According to PBEsol, HfSrS$_3$ in P4mm, no. 99 has a volume of 24.3 Å³/atom.
According to PBEsol, CuMo in P4/nmm, no. 129 (in the TiCu lattice) (remark: without LO-TO splitting) has a highest zone-center phonon of 257 cm-1.